{"compound": "Si(100)-(2×1) surface with all dimers doubly occupied by Br (one per dimer atom)", "system": "one impact of a neutral 50 eV Ar atom, incident along the normal, aimed at a point 0.1 Å from the highest atom, which is Br, on a line that passes 0.10 Å from Br 2.1 Å above the top and 0.70 Å from Si at the top, slab at 0 K", "method": "r2SCAN molecular dynamics", "remark": "not checked against measurements; one trajectory, not a mean", "number of the slab's bonds left broken (between the atoms that remain, after relaxing)": 16, "number of new bonds in the slab (between the atoms that remain, after relaxing)": 16}
{"compound": "free-standing (100) slab of antipolar orthorhombic (Pbca) HfO2 with 8 cation layers", "system": "bare slab, Miller indices for a 10.0 × 5.2 × 5.0 Å cell", "method": "r2SCAN+rVV10", "remark": "not checked against measurements", "average bond length of 2-fold coordinated surface O [angstrom]": 1.98, "average net atomic charge (Bader) of surface oxygen with 2 cation neighbors [e]": -1.23, "average bond length of 4-fold coordinated surface O [angstrom]": 2.21, "average net atomic charge (Bader) of surface oxygen with 4 cation neighbors [e]": -1.36}
{"compound": "Si(001)-(2×1):H", "system": "reaction SiH4(g) + H* → SiH3* + H2(g) (exchange with a surface group; the two bonds swap partners) at a surface Ge atom next to Ge, cell cross-section 2.36 nm² parallel to the surface", "method": "ωB97M-V//r2SCAN+rVV10 with a CCSD(T) cluster correction", "remark": "not checked against measurements", "adsorption energy prior to reaction, negative for binding [eV]": -0.26, "energy of the separated products relative to the separated reactants [eV]": -0.28, "E(adsorbed products) − E(separated reactants), before desorption [eV]": -0.31, "energy cost of desorbing the gaseous product from the surface [eV]": 0.03}
{"compound": "Ti(CH3CH(CH3)O)4 adsorbed on Si-terminated C54-TiSi2(111)", "method": "RPBE//rev-vdW-DF2", "remark": "the same calculation in rev-vdW-DF2 missed its lab check", "binding energy to the surface (negative if bound) [eV]": 0.54, "E_form using solid Ti and CH4, H2O and H2 gases as references [eV]": 7.31}
{"compound": "SiH(CH3)3 adsorbed on the Ru(0001) surface", "method": "RPBE//rev-vdW-DF2", "remark": "the same calculation in rev-vdW-DF2 missed its lab check", "binding energy to the surface (negative if bound) [eV]": 0.35, "formation energy (gas-phase references: CH4, SiH4, H2) [eV]": 1.34}
{"compound": "aqueous conversion of [Ga(C6H4O2)2(H2O)]⁻ (trigonal bipyramidal, singlet, ligand bound by 4 phenolic O) to [Ga(C6H4O2)2]⁻ (tetrahedral, singlet, ligand bound by 4 phenolic O)", "system": "balanced by liquid water; ligand, in any protonation state: catecholate", "method": "PBE0-D3(BJ)/SMD//B3LYP-D4 with no outer waters", "remark": "not checked against measurements", "standard Gibbs energy change (ΔG°, 25 °C) [kJ/mol]": -0.6}
{"compound": "bare RuAl(110)", "system": "surface Ru atom (bonded to 6 Al and 4 Ru, and to O and C of the adsorbate; 0.1 Å above the adsorbate-free surface's top heavy atom; one of 2 alike) beside reacted tricarbonyl(2,3-dimethylbutadiene)ruthenium (split into C8H10O2Ru (on Al and Ru) and CO (on Ru)), coverage 1.00 per nm²", "method": "RPBE ΔSCF on r2SCAN+rVV10 geometries", "remark": "its lab check passed, but had no case like this; its calibration, in a metal, may not carry over; other products may be lower", "Ru 3d5/2 binding energy (referenced to the Fermi level, calibrated to one measured line) [eV]": 278.90}
{"compound": "a 2-atom Ru cluster on bare MgO(100)", "system": "lowest form found, unreacted with the surface", "method": "rev-vdW-DF2", "remark": "the same calculation in r2SCAN+rVV10 missed its lab check", "energy gain per atom on clustering of isolated adatoms (positive if clustering is favorable) [eV]": 1.43, "binding energy of one atom to the rest of the adsorbed cluster, relative to an isolated adatom (positive if bound) [eV]": 2.87, "ΔE per atom relative to bulk metal [eV]": 4.29, "Eb/n relative to isolated gas-phase atoms (positive = bound) [eV]": 2.87}
{"compound": "AlCl2* → AlCl* + Cl* on Al/Sc-terminated Al3Sc(111)", "method": "rev-vdW-DF2", "stretched Al-Cl bond length in the TS geometry (bond breaking) [angstrom]": 3.10, "magnitude of the imaginary frequency at the transition state in the rigid-slab approximation [cm⁻¹]": 67, "net QTAIM charge on the adsorbate in the transition state [e]": -0.77, "change in forward activation energy on including zero-point energy [eV]": -0.01}
{"compound": "an extra H atom in amorphous Mo2C", "system": "in one cell, at the highest saddle of the easiest endless path, with nearby atoms Mo 1.75, Mo 1.80, Mo 1.81 Å away", "method": "r2SCAN", "remark": "a learned potential made the glass", "Bader charge on H [e]": -0.43, "est. partial vol. of H [Å3]": 2.6, "max. host atom displacement (Mo moves most) [angstrom]": 0.11}
{"compound": "gas-phase dissociative ionization e⁻ + CF3OCF=CF2 → CF2CFO⁺ + CF3 + 2 e⁻", "system": "parent molecule: perfluoro(methyl vinyl ether)", "method": "CCSD(T)//ωB97X-D3(BJ)", "thermodynamic threshold energy at 0 K [eV]": 11.96}
{"compound": "Ir(CH2CHCCH2)(a) → Ir(a) + CH2CHCCH2(a) on the (211) face of iridium", "method": "RPBE//rev-vdW-DF2", "remark": "the saddle is mainly another motion than the bond's breaking", "energy barrier for the surface reaction from the adsorbed initial state [eV]": 1.07}
{"compound": "MgF2(110)", "system": "reaction Mg* + NH3(g) → Mg(NH3)* at a top Mg atom (originally bonded to 5 F), simulation cell with a 1.58 nm² cross-section parallel to the surface", "method": "rev-vdW-DF2//r2SCAN+rVV10", "remark": "not checked against measurements", "reaction energy of the ligand's uptake [eV]": -1.29}
{"compound": "a 4-atom Pt cluster on bare θ-TaN(0001), ending in Ta", "system": "lowest heaped or upright form", "method": "PBEsol", "shortest Pt-Pt bond length in the cluster [angstrom]": 2.58, "shortest bond length to surface Ta [angstrom]": 2.56, "net atomic charge summed over the cluster, Bader method [e]": -2.68, "net spin magnetisation of the cluster by Hirshfeld partitioning [μB]": 0.0, "cluster–substrate binding energy excluding the relaxation of the detached cluster (positive = bound) [eV]": 17.76}
{"compound": "HexSH adsorbed on Mo(110), with half a layer of O in threefold hollows (2×1)", "system": "coverage 0.89 per nm², reacted: split into C6H13S (on Mo) and H (on Mo), 1 S-H bond opened", "method": "r2SCAN+rVV10", "remark": "not checked against measurements; other products may be lower", "reactive adsorption energy from the gas (negative if exothermic) [eV]": -2.77}
{"compound": "reduced-density amorphous InGaZnO4 (ρ = 4.75 g cm⁻³)", "system": "O atom (bonded to 1 Ga and 3 Zn at 1.91 to 2.12 Å), defect-free quenched configuration #1", "method": "r2SCAN with semicore states", "remark": "such values missed their lab check; a learned potential made the glass", "¹⁷O QCC (C_Q) [MHz]": -2.37}
{"compound": "In-doped wurtzite GaN with In on 33.3% of cation sites", "system": "(0001) film, +2% epitaxial strain, one Ga32In16N48 SQS supercell, single-domain state", "method": "PBEsol", "remark": "the same calculation in r2SCAN+rVV10 missed its lab check", "d33,eff of a clamped film along the film normal [pm/V]": 4.31}
{"compound": "gas-phase reaction TaO(OiPr)3 → TaO(OH)(OiPr)2 + propene", "method": "transition-state theory on ωB97M-V//PBE0-D3(BJ)", "remark": "not checked against measurements", "common logarithm of the unimolecular rate coefficient in the high-pressure limit (s⁻¹), 200 °C": -12.2, "common logarithm of the unimolecular rate coefficient in the high-pressure limit (s⁻¹), 300 °C": -7.5, "common logarithm of the unimolecular rate coefficient in the high-pressure limit (s⁻¹), 400 °C": -4.1}
{"compound": "FeCl(CO)2⁺ + Cl + 2e⁻ channel in electron ionization of gaseous FeCl2(CO)2", "method": "B2GP-PLYP-D3(BJ)//ωB97X-D3(BJ)", "remark": "not checked against measurements", "thermodynamic threshold energy at 0 K [eV]": 11.08}
{"compound": "Si-terminated fluorite CoSi2(111) under a thin melt-quenched Si3N4 layer", "system": "overlayer of 48 atoms/nm², averaged over 2 samples, substrate cut with its top layer 0.77 Å above the next (Co) layer, surface cell area 147 Å²", "method": "r2SCAN", "remark": "a learned potential made the layer", "d(Co–N), mean over bonds between added atoms and substrate [angstrom]": 2.12, "d(Co–Si), mean over bonds between added atoms and substrate [angstrom]": 2.41, "d(Si–N), mean over bonds between added atoms and substrate [angstrom]": 1.79, "average adsorbate–substrate Si–Si bond length [angstrom]": 2.48}
{"compound": "B2 YTl", "system": "r2SCAN-relaxed structure", "method": "r2SCAN + spin-orbit coupling + Boltzmann transport with a constant mean free path", "remark": "the same calculation in r2SCAN missed its lab check", "apparent charge-carrier density from the modulus of the mean Hall constant at 295 K [×10²² cm⁻³]": 2.99, "μH(295 K) per nm of mean free path [cm2/V·s]": 1.03}
{"compound": "4H-SiC", "system": "O interstitial defect (O_i), lowest-energy structure on the migration pathway", "method": "PBEsol", "remark": "unreliable, as a carrier is only weakly bound; not checked against measurements", "lowest principal elastic dipole moment at charge -2 and EF = Ev (positive sign: defect expands the lattice) [eV]": 9.9, "middle eigenvalue of the elastic dipole tensor, charge state -2, EF at the valence band maximum (positive for lattice expansion) [eV]": 9.9, "elastic dipole tensor, max. principal value (q = -2, EF at VBM, > 0 for expansion) [eV]": 21.4}
{"compound": "pseudomorphic Rh film on Zn(0001)", "method": "rev-vdW-DF2", "remark": "the same calculation in r2SCAN+rVV10 missed its lab check on wetting", "wetting energy per atom for monolayer 1 (relative to unstrained bulk metal, negative if wetting is favorable) [eV]": 0.49, "formation energy per atom of monolayer 2 relative to the unstrained bulk metal [eV]": 0.20, "formation energy per atom of monolayer 3 relative to the unstrained bulk metal [eV]": -0.01, "change in surface energy on adding the first monolayer, relative to the bulk metal [J/m^2]": 1.32, "first-layer binding energy per atom with respect to isolated gas-phase atoms (positive if bound) [eV]": 5.62, "burial energy per atom of the first monolayer, below the substrate's top layer [eV]": -0.73}
{"compound": "In/1H-MoTe2 free-standing monolayer with one Te2 double vacancy, both Te atoms of a column removed (one In atom)", "system": "relaxed adsorption geometry", "method": "r2SCAN+rVV10", "remark": "this method missed its lab check", "out-of-plane distance from the center plane of the sheet [angstrom]": 2.88}